Simulation summary

At the r2SCAN+rVV10 level, Mn_2 on clean TaC(100) (energetically best arrangement flat on the substrate) shows a shortest Mn-Mn distance in the cluster of 2.68 Å, a shortest bond length to surface C of 1.99 Å, a total Bader charge of the cluster of 0.61 e, a net spin magnetisation of the cluster by Hirshfeld partitioning of 9.0 μ_B and a cluster/support interaction energy with the isolated cluster kept at its adsorbed geometry (positive for attraction) of 4.68 eV. At the r2SCAN+rVV10 level, Mn_5 cluster supported on a MoSe$_2$ monolayer (lowest in energy among the heaped or upright isomers) (remark: its magnetic state differs between methods) shows a shortest Mn-Mn distance in the cluster of 2.55 Å, a shortest bond length to surface Se of 2.52 Å, a total Bader charge of the cluster of 1.76 e, a net spin magnetisation of the cluster by Hirshfeld partitioning of 13.1 μ_B and a cluster/support interaction energy with the isolated cluster kept at its adsorbed geometry (positive for attraction) of 2.90 eV. According to r2SCAN+rVV10, a 5-atom Mn cluster on Ru(0001) covered by a full monolayer of H in fcc hollow sites (lowest in energy among the heaped or upright isomers) has a shortest Mn-Mn distance in the cluster of 2.50 Å, a shortest bond length to surface H of 1.90 Å, a total Bader charge of the cluster of 2.22 e, a net spin magnetisation of the cluster by Hirshfeld partitioning of 5.1 μ_B and a cluster/support interaction energy with the isolated cluster kept at its adsorbed geometry (positive for attraction) of 8.94 eV. According to r2SCAN+rVV10, a cluster of 2 manganese atoms on a silanized, (101)-oriented α-cristobalite SiO$_2$ substrate with 2.4 trimethylsilyloxy and 2.4 OH groups per square nanometre (lowest in energy among the heaped or upright isomers) (remark: may include a change of the surface itself; an atom lies within the surface) has a shortest Mn-Mn distance in the cluster of 2.61 Å, a shortest bond length to surface O of 2.36 Å, a total Bader charge of the cluster of 0.29 e, a net spin magnetisation of the cluster by Hirshfeld partitioning of 9.7 μ_B and a cluster/support interaction energy with the isolated cluster kept at its adsorbed geometry (positive for attraction) of 0.72 eV. At the r2SCAN+rVV10 level, a cluster of 6 manganese atoms on a bare (10$\bar{1}$0)-oriented wurtzite ZnO substrate (energetically best arrangement flat on the substrate) (remark: the flat form isn't level) shows a shortest Mn-Mn distance in the cluster of 2.59 Å, a shortest bond length to surface O of 1.93 Å, a total Bader charge of the cluster of 2.55 e, a net spin magnetisation of the cluster by Hirshfeld partitioning of 0.4 μ_B and a cluster/support interaction energy with the isolated cluster kept at its adsorbed geometry (positive for attraction) of 10.29 eV.